Simulation summary

Fe2CoNi2 [R-3m] by DFT (PBEsol) -> formation energy 0.03 eV/atom
monoclinic Ni₃Cu₃Sn₂ [Pm], under an applied pressure of 10 GPa by DFT (PBEsol) -> d_max from Sn to its first coordination shell 2.665 Å, volumetric strain -5.316 %
cubic cesium hexachlororhenate [Fm3̄m] by RPBE -> polycrystalline Poisson's ratio ν (Hill average) 0.289, polycrystalline longitudinal sound velocity 2.080 km/s, polycrystalline shear wave velocity 1.133 km/s, θD from elastic constants 114.0 K
hexagonal manganese diboride [P6/mmm], (0001) in-plane biaxial strain of +1.6% by DFT (PBE) -> calculated band-gap energy 0.00 eV [experiment: unstrained MnB2 (P6/mmm): band gap 0 eV (a metal, no gap)]